## EI fragmentation ScCl + e⁻ → Cl⁺ + Sc + 2e⁻ in the gas phase
r²SCAN-D4//ωB97X-D3(BJ) results
remark: not checked against measurements; a ground state's spin is unsure
0 K thermochemical limit for the reaction: 17.98 eV

## the gas-phase dissociative ionization e⁻ + CoH(CO)3 → CoH(CO)2 + CO⁺ + 2 e⁻
r²SCAN-D4//ωB97X-D3(BJ) results
remark: not checked against measurements; the double hybrid and the other functionals disagree
0 K thermochemical limit for the reaction: 15.75 eV